DFT results

* gaseous Zr(CF3)(OMe)3⁺, doublet, rearranged, cation of: trimethoxo(trifluoromethyl)zirconium: ωB97X-D3(BJ) shortest Zr-C distance 2.491 Å, shortest Zr-O distance 1.887 Å
* gaseous ZrCp(NH2)3⁺, doublet, cation of: triamido(cyclopentadienyl)zirconium: ωB97X-D3(BJ) shortest Zr-C distance (center to ligand) 2.481 Å, longest Zr-C distance (center to ligand) 2.516 Å, shortest Zr-N distance (center to ligand) 2.014 Å, longest Zr-N distance (center to ligand) 2.224 Å, smallest Cp-Zr-N angle 100 degrees, largest Cp-Zr-N angle 116 degrees
* gaseous ZrCp2Me⁺, singlet, cation of: bis(cyclopentadienyl)(methyl)zirconium: ωB97X-D3(BJ) shortest Zr-C distance (center to ligand) 2.189 Å, longest Zr-C distance (center to ligand) 2.471 Å, C-Zr-Cp angle 108 degrees, Cp-Zr-Cp angle 138 degrees
* gaseous ZrCpCl⁻, quartet, anion of: chloro(cyclopentadienyl)zirconium: ωB97X-D3(BJ) (remark: a ground state's spin is unsure) shortest Zr-C distance (center to ligand) 2.448 Å, longest Zr-C distance (center to ligand) 2.459 Å, Zr-Cl distance 2.482 Å, Cl-Zr-Cp angle 177 degrees
* gaseous ZrCp(OH)⁻, quartet, anion of: (cyclopentadienyl)(hydroxo)zirconium: ωB97X-D3(BJ) (remark: a ground state's spin is unsure) shortest Zr-C distance (center to ligand) 2.425 Å, longest Zr-C distance (center to ligand) 2.513 Å, Zr-O distance 2.013 Å, Cp-Zr-O angle 157 degrees
* gaseous ZrCp(NH2)3: PBE0-D3(BJ) shortest Zr-C distance (centre to ligand) 2.499 Å, longest Zr-C distance (centre to ligand) 2.579 Å, Zr-N distance (centre to ligand) 2.055 Å, intrinsic atomic orbital charge on the central Zr 1.44 e, Bader charge on the central Zr 2.38 e
* gaseous ZrCpMe3⁺, doublet, cation of: (cyclopentadienyl)trimethylzirconium: ωB97X-D3(BJ) shortest Zr-C distance (center to ligand) 2.172 Å, longest Zr-C distance (center to ligand) 2.556 Å, C-Zr-C angle 105 degrees, smallest C-Zr-Cp angle 111 degrees, largest C-Zr-Cp angle 119 degrees
* gaseous ZrCp(OH)2⁺, singlet, cation of: (cyclopentadienyl)dihydroxozirconium: ωB97X-D3(BJ) shortest Zr-C distance (center to ligand) 2.452 Å, longest Zr-C distance (center to ligand) 2.482 Å, Zr-O distance (center to ligand) 1.890 Å, smallest Cp-Zr-O angle 122 degrees, largest Cp-Zr-O angle 123 degrees, O-Zr-O angle 115 degrees
* gaseous ZrCpH2, name: (cyclopentadienyl)dihydridozirconium: ωB97X-D3(BJ) shortest Zr-C distance (center to ligand) 2.432 Å, longest Zr-C distance (center to ligand) 2.516 Å, Zr-H distance (center to ligand) 1.904 Å, smallest Cp-Zr-H angle 112 degrees, largest Cp-Zr-H angle 118 degrees, H-Zr-H angle 122 degrees
* gaseous ZrCpCl2, name: dichloro(cyclopentadienyl)zirconium: ωB97X-D3(BJ) shortest Zr-C distance (center to ligand) 2.441 Å, longest Zr-C distance (center to ligand) 2.491 Å, Zr-Cl distance (center to ligand) 2.366 Å, Cl-Zr-Cl angle 118 degrees, smallest Cl-Zr-Cp angle 119 degrees, largest Cl-Zr-Cp angle 122 degrees
* gaseous ZrCpH⁺, doublet, cation of: (cyclopentadienyl)hydridozirconium: ωB97X-D3(BJ) shortest Zr-C distance (center to ligand) 2.376 Å, longest Zr-C distance (center to ligand) 2.438 Å, Zr-H distance (center to ligand) 1.817 Å, Cp-Zr-H angle 101 degrees
* gaseous Zr(MeCp)(OMe)3: PBE0-D3(BJ) shortest Zr-C distance (centre to ligand) 2.525 Å, longest Zr-C distance (centre to ligand) 2.545 Å, Zr-O distance (centre to ligand) 1.935 Å, intrinsic atomic orbital charge on the central Zr 1.52 e, Bader charge on the central Zr 2.50 e
* gaseous Zr(MeCp)Me(OMe)⁻, singlet, anion of: methoxo(methyl)(methylcyclopentadienyl)zirconium: ωB97X-D3(BJ) shortest Zr-C distance (center to ligand) 2.315 Å, longest Zr-C distance (center to ligand) 2.587 Å, Zr-O distance 1.974 Å, C-Zr-MeCp angle 110 degrees, C-Zr-O angle 113 degrees, MeCp-Zr-O angle 138 degrees
* gaseous ZrCpBr2⁻, triplet, anion of: dibromo(cyclopentadienyl)zirconium: ωB97X-D3(BJ) (remark: a ground state's spin is unsure) shortest Zr-C distance (center to ligand) 2.414 Å, longest Zr-C distance (center to ligand) 2.488 Å, Zr-Br distance (center to ligand) 2.639 Å, Br-Zr-Br angle 110 degrees, smallest Br-Zr-Cp angle 122 degrees, largest Br-Zr-Cp angle 128 degrees
* gaseous ZrCp2Cl2: PBE0-D3(BJ) shortest Zr-C distance (centre to ligand) 2.494 Å, longest Zr-C distance (centre to ligand) 2.534 Å, Zr-Cl distance (centre to ligand) 2.417 Å, intrinsic atomic orbital charge on the central Zr 1.25 e, Bader charge on the central Zr 2.18 e
* gaseous ZrCpF⁺, doublet, cation of: (cyclopentadienyl)fluorozirconium: ωB97X-D3(BJ) shortest Zr-C distance (center to ligand) 2.378 Å, longest Zr-C distance (center to ligand) 2.473 Å, Zr-F distance 1.900 Å, Cp-Zr-F angle 176 degrees